Computed values

tetragonal VLi$_3$O$_4$ (I$\bar{4}$2m, #121), temperature: 900, carriers: electrons, doping: 19 by AMSET in r2SCAN with spin-orbit coupling -> mobility of electrons at 900 K by AMSET 0 cm²/(V s), Seebeck coefficient with 10¹⁹ electrons per cm³ at 900 K by AMSET -700 μV/K, peak power factor with electrons at 900 K by AMSET 0.7 μW/(cm K²)